Crystal; Symmetry; System; Functional; Remark; Result
CaAl4Si2O10(OH)2; Cc; holes in the valence band; HSE06 + spin-orbit coupling; The holes are so heavy that they may hop rather than move in bands, which the calculation assumes; "Seebeck coefficient at 600 K (doping 1e+18 per cm³) 813 μV/K; Seebeck coefficient at 600 K (doping 1e+19 per cm³) 615 μV/K; Seebeck coefficient at 600 K (doping 1e+20 per cm³) 416 μV/K; Seebeck coefficient at 600 K (doping 1e+21 per cm³) 215 μV/K"
CaNiPt3O8; R-3m; -; r²SCAN+U; -; "rms displacement along one axis at 298 K (Ca) 0.098 Å; rms displacement along one axis at 298 K (Ni) 0.083 Å; rms displacement along one axis at 298 K (Pt) 0.072 Å; rms displacement along one axis at 298 K (O) 0.086 Å"
BaGdCuSe3; Cmcm; -; r²SCAN+rVV10; -; "rms displacement along one axis at 0 K (Ba) 0.041 Å; rms displacement along one axis at 0 K (Gd) 0.035 Å; rms displacement along one axis at 0 K (Cu) 0.053 Å; rms displacement along one axis at 0 K (Se) 0.042 Å"
LaCuTe2; P21/c; -; r²SCAN+rVV10; without LO-TO splitting; top optical phonon 156 cm⁻¹